Simulation summary

Q: What does r2SCAN give for the MgO3V(010) surface (Cmcm) (O-terminated, with MgV beneath)?
A: The surface energy is 0.9 J/m².

Task: estimate the r2SCAN result for the BPt(0001) surface (P-3m1) (Pt-terminated, with B beneath).
Answer: surface energy 2.3 J/m²

Task: estimate the r2SCAN result for the Sc4Se3Si(101) surface (I4/mmm) (terminated by a half layer of ScSe, with ScSe and ScSi beneath).
Answer: surface energy 0.9 J/m²

Q: What does r²SCAN+rVV10 give for the ordered SrAgSb0.5P0.5(11-24) surface (P-6m2) (Sr2Ag2SbP-terminated, with Sr2Ag2SbP beneath)?
A: The surface energy is 0.8 J/m².

Task: estimate the r²SCAN+rVV10 result for the NiPSe3(131) surface (C2/m) (P-terminated, with Ni2Se6 beneath).
Answer: surface energy 0.5 J/m²

Task: estimate the r²SCAN+rVV10 result for the Ba(OH)2·H2O(120) surface (Pmc21) (H-terminated, with H and Ba beneath).
Answer: surface energy 0.6 J/m²

Task: estimate the r2SCAN result for the rocksalt AsSc(110) surface (Fm-3m) (terminated by a half layer of AsSc, with AsSc beneath).
Answer: surface energy 1.2 J/m²

Task: estimate the r2SCAN result for the CuHg2InS4(010) surface (Pmn21) (terminated by 2 Hg, with 2 S beneath).
Answer: surface energy 0.2 J/m²

Task: estimate the r²SCAN+rVV10 result for the BaC2F2O6Pb2(01-12) surface (R-3m) (F-terminated, with PbO and C beneath).
Answer: surface energy 0.5 J/m²

Task: estimate the r²SCAN+rVV10 result for the (100) surface of C6H6Cl2FeN2S2 (C2/c) (ending in H over C).
Answer: surface energy 0.2 J/m²

Q: What does r2SCAN give for the RhZnZr(130) surface (Cmcm) (Rh-terminated, with Zr beneath)?
A: The surface energy is 1.6 J/m².

Task: estimate the r2SCAN result for the (010) surface of Ba3Pt2O7 (Cc) (ending in 3 O over Ba3Pt3O2).
Answer: surface energy 0.8 J/m²

Q: What does r2SCAN give for the AgFSrTe(101) surface (P4/nmm) (Te-terminated, with AgF beneath)?
A: The surface energy is 0.5 J/m².

Q: What does r2SCAN give for the IrRu3Y2(0001) surface (P63/mmc) (terminated by a half layer of Ir, with Y beneath)?
A: The surface energy is 2.1 J/m².

Q: What does r2SCAN give for the Ba2F2S3Sn(111) surface (Pnma) (terminated by a half layer of S, with a half layer of S, a half layer of Sn, a half layer of S and Sn beneath)?
A: The surface energy is 0.5 J/m².

Q: What does r2SCAN give for the ThCr2Si2-type Co2P2Pr(001) surface (terminated by a half layer of Pr, with P beneath)?
A: The surface energy is 1.2 J/m².